crystal & theory & remark & reaction energy E$_{rxn}$, non-interacting separate adsorbates [eV] \\
\hline
elementary step Al(CH$_{3}$)$_{2}$* + * → Al(CH$_{3}$)* + CH$_{3}$* on Al-terminated Al$_{3}$Ta(110) & rev-vdW-DF2 & this method puts whole depositions too far uphill & 0.30 \\